DFT results

| compound | system | theory | remark | result |
|---|---|---|---|---|
| interstitial sulfur impurity just beneath the (111) face of platinum | energetically most favourable site up to 2.15 Å into the slab, at 2.1 S atoms per square nanometre | RPBE on rescaled rev-vdW-DF2 geometries | the same calculation in rev-vdW-DF2 missed its lab check on pure metals | ΔE<sub>abs</sub> of S vs. gas-phase H<sub>2</sub>S − H<sub>2</sub> (negative = exothermic) 1.11 eV; energy difference ΔE with respect to S at the surface adsorption site 2.66 eV |
| interstitial boron impurity just beneath the (110) face of copper | energetically most favourable site up to 2.15 Å into the slab, at 1.8 B atoms per square nanometre | r²SCAN+rVV10 on rescaled rev-vdW-DF2 geometries | the same calculation in rev-vdW-DF2 missed its lab check on pure metals; a host atom moved far off its site | B absorption energy E<sub>abs</sub> referenced to gas-phase BH<sub>3</sub> − 3/2 H<sub>2</sub> (negative values are exothermic) 0.12 eV; energy difference ΔE with respect to B at the surface adsorption site 0.09 eV |
| subsurface interstitial O under the Al-terminated NiAl(100) surface | 1.5 O atoms/nm², most stable site up to 2.15 Å deep | rev-vdW-DF2 | this method missed its lab check on pure metals; the clean slab may be magnetic | ΔE<sub>abs</sub> of O vs. gas-phase H<sub>2</sub>O − H<sub>2</sub> (negative = exothermic) 0.64 eV |
| B absorbed interstitially below the stepped Ir(211) surface | energetically most favourable site up to 2.15 Å into the slab, at 1.4 B atoms per square nanometre | rev-vdW-DF2 | this method missed its lab check on pure metals | B absorption energy E<sub>abs</sub> referenced to gas-phase BH<sub>3</sub> − 3/2 H<sub>2</sub> (negative values are exothermic) -1.02 eV; energy difference ΔE with respect to B at the surface adsorption site 1.12 eV |
| subsurface interstitial O under the Al/Ru-terminated RuAl(110) surface | 1.3 O atoms/nm², most stable site up to 2.15 Å deep | r²SCAN+rVV10 on rescaled rev-vdW-DF2 geometries | the same calculation in rev-vdW-DF2 missed its lab check on pure metals; the slab may have a lower magnetic state | ΔE<sub>abs</sub> of O vs. gas-phase H<sub>2</sub>O − H<sub>2</sub> (negative = exothermic) 1.33 eV; energy difference ΔE with respect to O at the surface adsorption site 2.19 eV |
| N absorbed interstitially below the stepped Ru(10-15) surface | energetically most favourable site up to 2.15 Å into the slab, at 1.0 N atoms per square nanometre | rev-vdW-DF2 | this method missed its lab check on pure metals | N absorption energy E<sub>abs</sub> referenced to gas-phase NH<sub>3</sub> − 3/2 H<sub>2</sub> (negative values are exothermic) 1.15 eV; energy difference ΔE with respect to N at the surface adsorption site 1.66 eV |
| Si/Ti-terminated TiSi(210) with S in a subsurface interstitial position | axes b < c < a, 1.0 S atoms/nm², most stable site up to 2.15 Å deep | r²SCAN+rVV10 on rescaled rev-vdW-DF2 geometries | the same calculation in rev-vdW-DF2 missed its lab check on pure metals; metastable, as a structure with a displaced host atom lies over 1 eV lower | ΔE<sub>abs</sub> of S vs. gas-phase H<sub>2</sub>S − H<sub>2</sub> (negative = exothermic) 1.93 eV; energy difference ΔE with respect to S at the surface adsorption site 3.96 eV |
| subsurface S interstitial at the Si-terminated Mo<sub>3</sub>Si(110) surface | energetically most favourable site up to 2.15 Å into the slab, at 1.5 S atoms per square nanometre | r²SCAN+rVV10 on rescaled rev-vdW-DF2 geometries | the same calculation in rev-vdW-DF2 missed its lab check on pure metals; a host atom moved far off its site; metastable, as a structure with a displaced host atom lies lower | ΔE<sub>abs</sub> of S vs. gas-phase H<sub>2</sub>S − H<sub>2</sub> (negative = exothermic) 3.00 eV; energy difference ΔE with respect to S at the surface adsorption site 4.78 eV |
| interstitial boron impurity just beneath the (111) face of molybdenum | B: 1.9 at./nm², strongest-binding site 2.15–4.3 Å deep | r²SCAN+rVV10 on rescaled rev-vdW-DF2 geometries | the same calculation in rev-vdW-DF2 missed its lab check on pure metals | B absorption energy E<sub>abs</sub> referenced to gas-phase BH<sub>3</sub> − 3/2 H<sub>2</sub> (negative values are exothermic) 0.44 eV; energy difference ΔE with respect to B at the surface adsorption site 1.67 eV |
| B absorbed interstitially below the ferromagnetic Ni(111) surface | B: 2.1 at./nm², strongest-binding site 2.15–4.3 Å deep | r²SCAN+rVV10 on rescaled rev-vdW-DF2 geometries | the same calculation in rev-vdW-DF2 missed its lab check on pure metals | B absorption energy E<sub>abs</sub> referenced to gas-phase BH<sub>3</sub> − 3/2 H<sub>2</sub> (negative values are exothermic) -0.50 eV; energy difference ΔE with respect to B at the surface adsorption site -0.10 eV |
| subsurface interstitial Si under the Al-terminated θ-CuAl2(001) surface | 1.4 Si atoms/nm², most stable site 2.15 to 5 Å deep | r²SCAN+rVV10 on rescaled rev-vdW-DF2 geometries | the same calculation in rev-vdW-DF2 missed its lab check on pure metals; metastable, as a structure with a displaced host atom lies lower | absorption energy (Si taken from solid Si, negative if exothermic) 2.15 eV; energy difference ΔE with respect to Si at the surface adsorption site 2.11 eV |
| Si/Ti-terminated Ti<sub>5</sub>Si<sub>3</sub>(0001) with B in a subsurface interstitial position | energetically most favourable site up to 2.15 Å into the slab, at 2.1 B atoms per square nanometre | rev-vdW-DF2 | this method missed its lab check on pure metals | B absorption energy E<sub>abs</sub> referenced to gas-phase BH<sub>3</sub> − 3/2 H<sub>2</sub> (negative values are exothermic) -2.63 eV; energy difference ΔE with respect to B at the surface adsorption site -2.21 eV |